Within r2SCAN with HSE06 band edges, Al on the Zn site in monoclinic Sr$_{9}$Cu$_{2}$Zn$_{4}$O$_{14}$ (strontium copper zinc oxide) (space group C2/m, #12) (most favourable growth environment for this defect, position 4i, (x, y, z) = (0.39, 0, 0.8)) is found to have a formation energy with Fermi level in mid gap of 0.23 eV.
A N–vacancy defect pair ($\mathrm{N_{O}}$–$\mathrm{Va_{O}}$) in alpha-aluminum(III) oxide (space group R$\bar{3}$c, #167) was studied in HSE, where its binding energy (positive if they attract) (Fermi level at mid-gap) equals 0.88 eV, its binding energy (positive if they attract) (Fermi level at the conduction band's bottom) equals -0.20 eV and its binding energy (positive if they attract) (between neutral defects) equals 1.96 eV.
Within r2SCAN with HSE06 band edges, the Li interstitial in 6H-carborundum is found to have a transition level above valence band (+1/0) of 2.83 eV and a transition level below conduction band (+1/0) of 0.08 eV.
Within HSE, N vacancy in CdCON2H4Cl2 (space group P-1) (remark: further charges may be stable) is found to have a transition level above valence band (+1/0) of 4.43 eV and a transition level below conduction band (+1/0) of 0.82 eV.
Within HSE, a C–Ca defect pair ($\mathrm{C_{O}}$–$\mathrm{Ca_{Zr}}$) in monoclinic zirconium(IV) oxide (remark: the host may rearrange around C_O–Ca_Zr(+1)) is found to have a metastable transition level above valence band (+1/0) of 3.46 eV and a metastable transition level below conduction band (+1/0) of 1.74 eV.
Interstitial Sb in tetragonal In$_{2}$AlSb$_{3}$ (indium aluminum antimonide) (space group I$\bar{4}$m2, #119) (under the most favorable growth conditions for the defect) was studied in r2SCAN+rVV10 with HSE06 band edges, where its formation energy with Fermi level in mid gap equals 2.66 eV.
Within r²SCAN, a neutral vacant O site in hexagonal SrTa$_{4}$O$_{11}$ (strontium tantalum oxide) (space group P6$_{3}$22, #182) (Wyckoff position 4f (1/3, 2/3, 0.03), O-rich conditions) is found to have a formation energy of 5.25 eV.
Within r2SCAN+rVV10, AuGaI3Br (space group P1) is found to have a formation energy of -0.42 eV/atom.
Hole self-trapping in monoclinic CuGaTeS (space group Cc, #9) was studied in r²SCAN (remark: no self-trapped carrier was found), where its trapping energy equals 0.00 eV.
A randomly substituted solid solution of (Y$_{0.375}$Sc$_{0.625}$)$_{2}$O$_{3}$ (space group Ia$\bar{3}$, #206) was studied in r²SCAN, where its formation energy equals -3.83 eV/atom.
Within HSE, the triclinic RbSb$_{2}$(PO$_{4}$)(SO$_{4}$)$_{2}$ (011) surface (space group P$\bar{1}$, #2) (Rb-terminated, with O beneath, from the bulk band edges) is found to have an ionization energy of 6.64 eV.
The (021) surface of Ag2Zr(SeO3)2F2 (space group Cmce) (ending in half a plane of Ag2Se4 over O) was studied in r²SCAN, where its filled surface states above valence top equals 0.65 eV, its empty surface states below conduction bottom equals 1.47 eV and its tensile surface stress averaged over directions equals 0.5 N/m.